When Co1 Pt1 Zn1 Zr1 (F-43m, No. 216) is calculated with r2SCAN, the relative change in magnetic moment per unit volumetric strain, (dM/M)/(dV/V) is 0.89 and the bulk modulus under hydrostatic loading is 165 GPa.

We ran r2SCAN on Co3 Y1 (R-3m, No. 166) and found that its relative change in magnetic moment per unit volumetric strain, (dM/M)/(dV/V) is 0.91 and its bulk modulus under hydrostatic loading is 121 GPa.

When vanadium beryllide (I4/mmm, No. 139) is calculated with r2SCAN, the relative change in magnetic moment per unit volumetric strain, (dM/M)/(dV/V) is 2.56 and the bulk modulus under hydrostatic loading is 132 GPa.

When Zr4CoZn (P4/mcc) is calculated with r2SCAN, the relative change in magnetic moment per unit volumetric strain, (dM/M)/(dV/V) is 1.51 and the bulk modulus under hydrostatic loading is 105 GPa.